Calculated properties

* cubic CsRbAuCl (F-43m, No. 216): r²SCAN mean atomic volume 35.5 Å3/atom
* rhombohedral GdRhH<sub>6</sub> (R-3m, No. 166): HSE06 mean atomic volume 8.4 Å3/atom
* monoclinic Ti<sub>4</sub>AsPS<sub>4</sub> (P2/m, No. 10): LDA mean atomic volume 16.8 Å3/atom
* tetragonal WPd<sub>2</sub> (I4/mmm, No. 139): r²SCAN mean atomic volume 15.1 Å3/atom